Simulation summary

Within HSE06, the (100) surface of CaNiGe (P4/nmm) (8.3 Å film) is found to have a density of states N(E) averaged over approximately E$_{F}$ ± 0.2 eV of 0.462 states/eV per atom.
A neutral Cr-on-P antisite in LaCrP2O8 (P-3) (36-atom cell) was studied in DSH (remark: doubtful), where its calculated largest spacing between adjacent energy levels near the Fermi level equals 5.144 eV.
a PtAu$_{3}$In$_{2}$(100) slab (C2/m, monoclinic) (12.7 Å film) was studied in r2SCAN, where its mean nearest-neighbour (NN) spacing equals 2.731 Å, its z$_{max}$ − z$_{min}$ of the slab's atomic positions equals 11.72 Å and its separation of the closest pair of atoms equals 2.681 Å.
Cd$_{2}$HgO$_{3}$ (R-3m, rhombohedral) was studied in PBEsol, where its V/N equals 14.9 A^3/atom.
A 2D sheet of Ca$_{2}$SCl$_{2}$ (R-3m, rhombohedral) (1 layer) was studied in MACE-MPA-0+D3(BJ) (machine-learned potential), where its formation energy from the elements equals -2.46 eV atom⁻¹.
Within PBEsol, the neutral Te vacancy ($\mathrm{V_{Te}}$) (site 4 of 4) in a sheet of Ga$_{6}$Te$_{4}$SeS (60-atom cell) (remark: doubtful) is found to have a valence band maximum below the vacuum level of 5.39 eV.
a SrGeV$_{2}$O$_{8}$(100) slab (C2/m, monoclinic) (12.6 Å film) was studied in r2SCAN, where its electron affinity χ equals 5.38 eV.
Within SevenNet-0 (machine-learned potential), a Mn substitutional on Ti ($\mathrm{Mn_{Ti}}$) in TiS$_{2}$ (I4$_{1}$/amd, tetragonal) (1 in 8) is found to have a substitution energy E$_{sub}$ of 2.61 eV.